First-principles data

Y16Mo15O48Te (space group P-1)
functional: HSE06 hybrid DFT
ΔH<sub>f</sub>: -2.62 eV atom⁻¹